First-principles data

DFT (r2SCAN) gives a Zn atom (neighbours O at 1.86, 1.90 and 1.99 Å; nearest metal Zn at 2.85 Å; 2.22 Å from the defect) at an O vacancy (charge +2; the missing O was bonded to 1 Ga and 3 Zn; nearest metals Zn at 2.2 Å, Zn at 2.4 Å, Zn at 2.8 Å, Ga at 2.9 Å and Ga at 3.1 Å) in amorphous Ga-Zn oxide (Ga:Zn = 1:5) (remark: not checked against measurements; a learned potential made the glass; includes a lasting rearrangement of the glass; without the cell's charged background, about 0.2 eV higher per unit of positive charge; with the core hole its sign may differ) an initial-state Zn 1s binding-energy shift (relative to its element's mean in the defect-free film) of 1.44 eV and an initial-state Zn 1s binding-energy shift (relative to the same atom without the defect) of 0.84 eV.
DFT (r2SCAN) gives a Zn atom (bonded to 4 O; 3.31 Å from the defect) at an O vacancy with one H 3.4 Å away (charge -1; as H on metal; the missing O was bonded to 1 Ga and 3 Zn; the metals nearest to the vacant site are Zn at 1.5 Å, Ga at 1.6 Å, Zn at 2.8 Å, Zn at 3.3 Å and Zn at 3.4 Å) in amorphous indium gallium zinc oxide with an atomic ratio of In:Ga:Zn = 1:1:2 (remark: not checked against measurements; a learned potential made the glass; metals trap two of the electrons, and in HSE06 such forms are almost never as stable as charge +1; without the cell's charged background, about 0.2 eV higher per unit of positive charge; with the core hole its sign may differ) an initial-state Zn 1s binding-energy shift (relative to its element's mean in the defect-free film) of 0.05 eV and an initial-state Zn 1s binding-energy shift (relative to the same atom without the defect) of 0.09 eV.
DFT (r2SCAN) gives a Zn atom (bonded to 5 O; 3.46 Å from the defect) at interstitial H (charge -1; as H on metal; nearest metals In at 1.9 Å, In at 2.0 Å, In at 2.2 Å, In at 3.0 Å and Zn at 3.3 Å) in indium zinc oxide (amorphous, 2 In per 1 Zn) (remark: not checked against measurements; a learned potential made the glass; usually not the lowest form at this charge; includes a lasting rearrangement of the glass; without the cell's charged background, about 0.2 eV higher per unit of positive charge; with the core hole its sign may differ) an initial-state Zn 1s binding-energy shift (relative to its element's mean in the defect-free film) of -0.47 eV and an initial-state Zn 1s binding-energy shift (relative to the same atom without the defect) of 0.11 eV.
DFT (r2SCAN) gives a Zn atom (bonded to 4 O; 3.70 Å from the defect) (the higher in shift of 2 such) at an O vacancy with one H 2.3 Å away (charge -1; as H on metal; the missing O was bonded to 1 In and 4 Zn; the metals nearest to the vacant site are Zn at 1.5 Å, Zn at 1.7 Å, Zn at 2.0 Å, Zn at 2.4 Å and In at 2.4 Å) in indium zinc oxide (amorphous, 1 In per 5 Zn) (remark: not checked against measurements; a learned potential made the glass; it may ionize in a larger cell; metals trap two of the electrons, and in HSE06 such forms are almost never as stable as charge +1; without the cell's charged background, about 0.2 eV higher per unit of positive charge; with the core hole its sign may differ) an initial-state Zn 1s binding-energy shift (relative to its element's mean in the defect-free film) of 0.10 eV and an initial-state Zn 1s binding-energy shift (relative to the same atom without the defect) of 0.02 eV.
DFT (r2SCAN) gives a Zn atom (with a share of the trapped electrons; neighbours O at 1.95, 2.04 and 2.34 Å; nearest metal Ga at 2.41 Å; 2.73 Å from the defect) at interstitial H (charge -1; as a hydroxyl; nearest metals Zn at 2.2 Å, Ga at 2.5 Å, Zn at 2.5 Å, Zn at 2.7 Å and Ga at 3.0 Å) in gallium zinc oxide (amorphous, 1 Ga per 1 Zn) (remark: not checked against measurements; a learned potential made the glass; metals trap two of the electrons; without the cell's charged background, about 0.2 eV higher per unit of positive charge; with the core hole its sign may differ) an initial-state Zn 1s binding-energy shift (relative to its element's mean in the defect-free film) of 0.28 eV and an initial-state Zn 1s binding-energy shift (relative to the same atom without the defect) of 0.22 eV.
DFT (r2SCAN) gives a Zn atom (bonded to 4 O; 3.21 Å from the defect) at interstitial H (charge -1; as a hydroxyl; nearest metals Zn at 2.5 Å, In at 2.8 Å, Zn at 2.9 Å, Zn at 3.1 Å and In at 3.1 Å) in amorphous In-Zn oxide (In:Zn = 1:2) (remark: not checked against measurements; a learned potential made the glass; it may ionize in a larger cell; metals trap two of the electrons, and in HSE06 such forms are almost never as stable as charge +1; without the cell's charged background, about 0.2 eV higher per unit of positive charge; with the core hole its sign may differ) an initial-state Zn 1s binding-energy shift (relative to its element's mean in the defect-free film) of 0.09 eV and an initial-state Zn 1s binding-energy shift (relative to the same atom without the defect) of -0.04 eV.
DFT (r2SCAN) predicts that a Zn atom (bonded to 5 O; 3.28 Å from the defect) at an O vacancy holding one H (charge -1; as H on metal; the missing O was bonded to 2 In and 1 Ga; nearest metals In at 1.9 Å, Ga at 1.9 Å, In at 2.4 Å, Zn at 2.6 Å and Zn at 3.3 Å) in amorphous In-Ga-Zn oxide (In:Ga:Zn = 2:1:3) (remark: not checked against measurements; a learned potential made the glass; it may ionize in a larger cell; metals trap two of the electrons, and in HSE06 such forms are almost never as stable as charge +1; without the cell's charged background, about 0.2 eV higher per unit of positive charge; with the core hole its sign may differ) has an initial-state Zn 1s binding-energy shift (relative to its element's mean in the defect-free film) of -0.41 eV and an initial-state Zn 1s binding-energy shift (relative to the same atom without the defect) of 0.16 eV.
DFT (r2SCAN) gives a Zn atom (bonded to 4 O; 3.29 Å from the defect) at interstitial H (charge -1; as H on metal; nearest metals Ga at 1.5 Å, Ga at 3.3 Å, Zn at 3.3 Å, Ga at 3.3 Å and Ga at 3.4 Å) in gallium zinc oxide (amorphous, 2 Ga per 1 Zn) (remark: not checked against measurements; a learned potential made the glass; usually not the lowest form at this charge; includes a lasting rearrangement of the glass; without the cell's charged background, about 0.2 eV higher per unit of positive charge; with the core hole its sign may differ) an initial-state Zn 1s binding-energy shift (relative to its element's mean in the defect-free film) of 0.79 eV and an initial-state Zn 1s binding-energy shift (relative to the same atom without the defect) of 0.67 eV.